Q: What does r2SCAN+rVV10//rev-vdW-DF2 give for the reaction CoCl2* → CoCl* + Cl* on Si-terminated CoSi2(111) precovered with 9.0 Cl per nm² (1.12 nm² cell) (remark: the same calculation in rev-vdW-DF2 missed its lab check on clean surfaces' barriers; the surface itself rearranges; the layer rearranges into a higher form than its reference, and a lower one may exist; the saddle has no imaginary mode on a rigid slab; may include a further rebuilding of the surface; the saddle is mainly another motion than the bond's breaking)?
A: The transition-state energy relative to the separately adsorbed products is 0.55 eV.

Task: estimate the r2SCAN+rVV10 result for the band of the O-H stretch of weakly hydrogen-bonded OH bonded to Si (one mode per cell) at the reacting site before the step O-H* + (O)2MoCl3* → (O)3MoCl2* + HCl (earlier: MoCl5 binds at O-H and loses Cl as HCl, then the grafted group loses Cl as HCl to another O-H) on amorphous SiO2 with 4.1 OH per nm² (1.5 nm² cell) (remark: such values missed their lab check in r2SCAN+rVV10; one small patch, and a learned potential made the glass; noisy force constants; rough for a hydrogen-bonded group).
Answer: anharmonicity-corrected wavenumber (Morse model) 3586 cm⁻¹

Task: estimate the ωB97M-V/C-PCM//B3LYP-D4 result for the oxidative attack of H<sub>2</sub>O<sub>2</sub> on the Si–Si bond of SiF<sub>3</sub>–SiH<sub>2</sub>F (a cluster representing silicon) in water (extra explicit H2O: 3, etchant: 1 mol/L, reaction type: multistep oxidation) (remark: this method missed its lab check).
Answer: ΔG(separated reactants → reactant complex) at 25 °C 14.3 kJ mol⁻¹, ΔG‡(TS1) vs. separated reactants (Si–O formation, 25 °C) 20.6 kJ mol⁻¹, relative Gibbs free energy of Int1 (bond unbroken, 25 °C, separated reactants = 0) 8.9 kJ mol⁻¹, ΔG‡(TS2, H transfer) measured from the separated reactants at 25 °C 20.6 kJ mol⁻¹, ΔG<sub>INT2</sub> vs. infinitely separated reactants, intact bond, 25 °C 23.3 kJ mol⁻¹ and Gibbs energy of the third transition state relative to the separated reactants (2 Si-O bonds form, Si-Si breaks, O-O breaks and H transfer, 25 °C) 47.2 kJ/mol

Q: What does r2SCAN give for trigonal silicon nitride (Si<sub>3</sub>N<sub>4</sub>) (space group P31c, No. 159) (α-Si<sub>3</sub>N<sub>4</sub>-type structure, sheared in the [0001] direction on (11-20) planes, other five stress components relaxed) (remark: the indices depend on the axes' setting, which may be turned 180° about c from the usual one)?
A: The minimum acoustic wave modulus ρv_min² (28% shear strain) is 28.3 GPa.

Q: What does DD-PBE0 on HSE06 geometries give for Ca<sub>Al</sub>–Ca<sub>Al</sub> in alpha-alumina (charge -1, spin 1/2, about C1 symmetry, nucleus: Ca with 6 O at 2.05 to 2.40 Å, part of the defect, 2.22 Å from the atom with the most spin) (remark: the isotropic part lacks core polarization)?
A: The A<sub>iso</sub>(⁴³Ca) is 5.71 MHz and the anisotropic ⁴³Ca hyperfine constant b (A∥ = a + 2b) is -0.33 MHz.

Task: estimate the r2SCAN+rVV10 result for the Ni monomer on monolayer WS<sub>2</sub>.
Answer: shortest distance to an S atom at the most stable adsorption site 2.10 Å, z<sub>ad</sub> − z<sub>top</sub>(clean) at the lowest-energy site 0.95 Å, q<sub>Bader</sub> at the most stable adsorption site 0.38 e and absolute Hirshfeld spin moment of the adatom at its most stable site 0.00 μ_B

Task: estimate the transition-state theory on HSE06-D3(BJ)//r2SCAN+rVV10 result for the reaction SiH2Cl2(g) → SiHCl2* + H* (dissociative adsorption) at the two atoms of one dimer (bare Si and bare Si) on clean Si(001)-2×1, strained by +1.5% in its plane (2.44 nm² cell) (remark: r2SCAN+rVV10 missed its lab check on barriers).
Answer: log₁₀ of the first-order rate constant for reaction from the adsorbed state, in s⁻¹, at 400 °C 9.7 and log₁₀ of the first-order rate constant for reaction from the adsorbed state, in s⁻¹, at 600 °C 10.2

Q: What does rev-vdW-DF2 give for an antiparallel bilayer of CdI2 in AbC AcB stacking (sites lettered from the bottom, anions in capitals) (remark: not checked against measurements; sensitive to the choice of valence shells)?
A: The interlayer spacing d (between the facing atomic planes) is 3.412 Å.

Task: estimate the PBEsol on HSE06 geometries result for Ca<sub>Hf</sub>–W<sub>Hf</sub> in baddeleyite-type hafnium oxide (charge +1, spin 1/2, about C1 symmetry, nucleus: O with 3 Hf at 2.04 to 2.19 Å, 2.8 Å from the atom with the most spin) (remark: this charge is never the stable one).
Answer: isotropic ¹⁷O hyperfine constant A<sub>iso</sub> -5.12 MHz, A<sub>dip</sub>(¹⁷O) (A∥ = A<sub>iso</sub> + 2A_dip) -10.6 MHz and site spin magnetisation (Voronoi-cell integration) 0.067 electrons

Q: What does transition-state theory on PBEsol with r2SCAN+rVV10's prefactor give for one Pt adatom at the triangular-microfaceted B step of the Al(111) surface (remark: the same calculation in r2SCAN+rVV10 missed its lab check on barriers; the adatom is metastable, as it's lower once it enters or rearranges the surface)?
A: The Γ<sub>hop</sub> per path for step descent at 25 °C is 64 s⁻¹, the Γ<sub>hop</sub> per path for step descent at 100 °C is 8400 s⁻¹, the Γ<sub>hop</sub> per path for step descent at 250 °C is 2.2e+06 s⁻¹ and the Γ<sub>hop</sub> per path for step descent at 400 °C is 4.7e+07 s⁻¹.

Q: What does rev-vdW-DF2 give for the reaction Ni(iPr-amd)2* → Ni(CH3CH(CH3)NC(CH2)NCH(CH3)CH3)(iPr-amd)* + H* on Ni/Si-terminated NiSi(111) precovered with 3.9 Cl per nm² (1.54 nm² cell, iPr-amd: N,N'-diisopropylacetamidinate) (remark: this method missed its lab check on clean surfaces' barriers; the saddle has no imaginary mode on a rigid slab; the surface itself rearranges; the layer rearranges into a higher form than its reference, and a lower one may exist; the search may have missed a lower arrangement of the layer; the clean surface was searched harder than the layer; it binds differently on the clean surface)?
A: The ΔE<sub>a</sub>,app (covered − clean), with gas-phase reference states is 1.60 eV.

Q: What does r2SCAN on r2SCAN+rVV10 geometries give for a C atom (bonded to H, 2 C and Ru; C-C 1.42 to 1.44 Å, C-Ru 2.24 Å; one of 5 alike) of intact adsorbed RuCp2 on bare Ir(111) (coverage 0.98 per nm²) (remark: partly dissociated, with a bond stretched by over 18%; at best metastable, as a reacted form is lower)?
A: The Q<sub>Bader</sub> of C (ground state) is -0.09 e and the difference between the highest and lowest initial-state C 1s shifts of like atoms is 0.07 eV.

Task: estimate the PBEsol result for the band of the scissor of NH2 bonded to Al (the lower in wavenumber of 2 such; 2 modes per cell) at the reacting site after the step N-H* + N-Hf(NH2)3* → (N)2Hf(NH2)2* + NH3 (earlier: HfCl4 binds at N-H and loses Cl as HCl, then NH3 replaces the grafted group's Cl with NH2, releasing HCl (three times)) on (10-10) face of AlN whose topmost Al atoms each carry one NH<sub>2</sub> and whose topmost N atoms each carry one H (supercell cross-section 0.9 nm²) (remark: not checked against measurements; the product may have lower forms; rough, from few k-points).
Answer: infrared band strength per cell, summed over the two in-plane axes 7.6 km/mol

Task: estimate the BEEF-vdW on rescaled rev-vdW-DF2 geometries result for H_Ru in Ru(10-10) (site depth 4.6 Å) (H at the vacancy edge, cost of creating the vacancy included) (remark: the same calculation in rev-vdW-DF2 missed its lab check on pure metals).
Answer: substitution energy of H for Ru, H from gaseous ½ H<sub>2</sub>, Ru returned to solid Ru 2.63 eV

Q: What does PBE0-D3(BJ)//ωB97X-D3(BJ) give for the gas-phase oxidative addition Ir(EtCp)(CO) + CH4 → IrH(EtCp)(CH3)(CO) (remark: the same calculation in ωB97M-V missed its lab check on transition metals' reaction enthalpies; strong spin-orbit coupling is left out)?
A: The molar reaction enthalpy Δ<sub>r</sub>H at T = 298 K is -159.2 kJ mol⁻¹.

Task: estimate the r2SCAN+rVV10 result for the antipolar Pbca phase of Hf<sub>0.5</sub>Zr<sub>0.5</sub>O<sub>2</sub> with Ba and W substituted on 3.12% and 3.12% of the cation sites, respectively (no applied stress, one SQS realization with cell contents Hf<sub>15</sub>Zr<sub>15</sub>BaWO<sub>64</sub>) (remark: not checked against measurements).
Answer: total energy difference with respect to the polar Pca2_1 polymorph -20.4 meV per formula unit